Computed values

Within SevenNet-l3i5 (machine-learned potential), a freestanding sheet of Ba4Zr3SnP4Cl4 (remark: doubtful: the cell and its end members may not have kept one structure) is found to have a ΔE_mix vs. isostructural 2D BaSnPCl and 2D BaZrPCl of -35.19 meV/atom.